DFT results

Q: What does rev-vdW-DF2 give for Si substituted for a single top-layer atom at the (100) face of ferromagnetic Ni?
A: The vertical offset of Si above the highest atoms of the clean substrate is -0.05 Å, the displacement Δr of Si from its nominal lattice site is 0.05 Å, the Si–Ni NN distance is 2.41 Å, the Bader charge on Si is 0.35 e, the magnetic moment change of the slab is -2.4 μ_B and the maximum relaxation distance of any host atom is 0.07 Å.